DFT results

r²SCAN run on orthorhombic PbIn2S4 (Pnma) finished: net moment = 0.00 μB/atom
r²SCAN run on monoclinic Ag2ZnSnS4 (Pc) finished: net moment = 0.00 μB/atom